DFT results

Task: estimate the r2SCAN+rVV10 result for P42/nmc-phase ZrO$_2$ whose cation sites are 6.25% Ho and whose O sites are 1.56% vacant, the vacancies compensating the dopant (stress-free, Zr$_{30}$Ho$_2$O$_{63}$ SQS supercell, one configuration) (remark: not checked against measurements; 4f levels left out).
Answer: theoretical band gap (counting any defect levels) 4.5 eV

Task: estimate the r2SCAN+rVV10 result for zinc blende AlN doped with 8.33% Fe on the cation sites (stress-free, Al$_{44}$Fe$_4$N$_{48}$ SQS supercell, one configuration) (remark: the same calculation in HSE06 missed its lab check).
Answer: theoretical band gap (counting any defect levels) 1.1 eV